Computed values

LiC2HO2 [P-1], (010) surface, 9.4 Å film; DFT-LDA; electron affinity χ: 3.50 eV